Computed values

We ran GGA-PBEsol on Al substituting for Ge (AlGe) in beta-Ge3N4 (P6_3/m) (1-in-12 replacement) (remark: doubtful: the moment doesn't fit the electron count, so bands are partly filled on this k-mesh) and found that its net spin moment of the cell is 0.826 μB and its largest spin moment on one atom is 0.154 μB.
We ran r²SCAN on N substituting for O (NO) in scheelite-type O4SiZr (6.25% N substitution) and found that its net spin moment of the cell is 1 μB and its largest spin moment on one atom is 0.536 μB.
We ran B3LYP on a neutral vacant Sn site (VSn) in GeO4Sn (P2/c) (supercell size: 24 atoms) and found that its net spin moment of the cell is 4 μB and its largest spin moment on one atom is 0.705 μB.
When a neutral H interstitial (H_i) in BrCl4Na5 (R-3m) (supercell size: 30 atoms) is calculated with LDA, the net spin moment of the cell is 1 μB and the largest spin moment on one atom is 0.589 μB.
When Sb substituting for Si in SiO2 (I4/mcm) (1 in 8) is calculated with PBE+D3, the net spin moment of the cell is 1 μB and the largest spin moment on one atom is 0.470 μB.
We ran GGA-PBEsol on Cu substituting for Ni in Co2NiAl (I4/mmm) (1 in 8) (remark: doubtful) and found that its net spin moment of the cell is 20.01 μB.
We ran PBEsol+D3(BJ) on a neutral vacant Zn site (VZn) in zinc-blende SZn (supercell size: 32 atoms) (remark: doubtful: the moment doesn't fit the electron count, so bands are partly filled on this k-mesh) and found that its net spin moment of the cell is 0.888 μB and its largest spin moment on one atom is 0.138 μB.
When As substituting for Se (AsSe) (site 1 of 3) in Ga4Se3Te (P3m1) ((0001)-oriented, in-plane biaxial strain of +2.4%, 1 of 12 sites doped) is calculated with r2SCAN+rVV10 (remark: doubtful), the net spin moment of the cell is 0.437 μB and the largest spin moment on one atom is 0.039 μB.
We ran optB86b-vdW on a neutral vacant Ga site (VGa) (4-fold site) in Al2Ga2GeO8 (Cm) (supercell size: 26 atoms) and found that its net spin moment of the cell is 2.999 μB and its largest spin moment on one atom is 0.568 μB.
When a neutral vacant H site (VH) in H4Li2Pt (I4/mmm) (supercell size: 28 atoms) is calculated with GGA-PBEsol, the net spin moment of the cell is 0.938 μB and the largest spin moment on one atom is 0.285 μB.
When C substituting for N in AgSrN (P42/mmc) (1 in 8) is calculated with HSE (remark: doubtful: the k-mesh, or the interpolation on it, may be too coarse), the net spin moment of the cell is 1 μB and the largest spin moment on one atom is 0.338 μB.
When a neutral vacant Al site (VAl) (site 2 of 5) in Al5As3P2 (Cm) (supercell size: 30 atoms) is calculated with GGA-PBE, the net spin moment of the cell is 0.995 μB and the largest spin moment on one atom is 0.140 μB.
When a neutral vacant I site (VI) in hexagonal ILi (-1.2% biaxial strain in the (0001) plane, 36-atom supercell) is calculated with GGA-PBE, the net spin moment of the cell is 1 μB and the largest spin moment on one atom is 0.018 μB.
We ran r2SCAN+D3(BJ) on Br substituting for S (BrS) (site 1 of 3) in GeS3SeSn (P1) (1-in-18 replacement) and found that its net spin moment of the cell is 1 μB and its largest spin moment on one atom is 0.158 μB.
When a neutral Mg vacancy in MgTaNbO6 (P-421m) (36-atom cell) is calculated with GGA-PBEsol (remark: doubtful: the moment doesn't fit the electron count, so bands are partly filled on this k-mesh), the net spin moment of the cell is 0.513 μB and the largest spin moment on one atom is 0.031 μB.
When C substituting for N (CN) (site 1 of 2) in β-N4Si3 (P6_3/m) (1-in-16 replacement) is calculated with GGA-PBEsol, the net spin moment of the cell is 1 μB and the largest spin moment on one atom is 0.733 μB.